Calculated properties

We ran DD-r²SCANH on Cs₆OS₂ (space group P3̄m1, trigonal) (at 0.5 GPa) and found that its theoretical E_gap is 3.9 eV.